Computed values

Q: What does r2SCAN+rVV10 give for Mg₃GaAlTe₄ in I-4m2, No. 119?
A: The calculated Eg is 0.32 eV.

Q: What does hybrid DFT (HSE06) give for garnet Li₃Y₃Te₂O₁₂?
A: The calculated Eg is 5.58 eV.